* α-cristobalite SiO₂(101) surface with 4.9 single silanol groups per nm², P atom (in a molecule with no bond to the surface; bonded to 3 C) of intact adsorbed PEt3, at a coverage of 0.61/nm²: r2SCAN ΔSCF on r2SCAN+rVV10 geometries (remark: not checked against measurements) core-level P 2p3/2 binding-energy shift (relative to P bonded to 3 C in gaseous PEt3) 0.27 eV, initial-state part of the P 2p3/2 shift (relative to P bonded to 3 C in gaseous PEt3) 0.98 eV, final-state (screening) part of the P 2p3/2 shift (relative to P bonded to 3 C in gaseous PEt3) -0.71 eV